DFT results

| crystal | symmetry | case | method | result |
|---|---|---|---|---|
| ordered Cs<sub>0.5</sub>Rb<sub>0.5</sub>InO | Cm | - | LDA | mean electron mass 0.38 m_e |
| Ag<sub>4</sub>Cu | - | slab cut parallel to the (001) plane, approximately 11 Å in thickness, {103}-oriented in the parent tetragonal frame, palladium in place of the outermost silver | HISS | computed band gap 0.00 eV |